Calculated properties

1. Pt2PdNiSi4 [Pm]: MACE-MPA-0 (machine-learned potential) shear modulus (Hill average) 67.25 GPa, Young's modulus (Hill average) 177.4 GPa, Poisson's ratio (Hill average) 0.319, longitudinal speed of sound in a polycrystal 5.126 km/s, transverse speed of sound in a polycrystal 2.643 km/s, elastic Debye temperature 362.2 K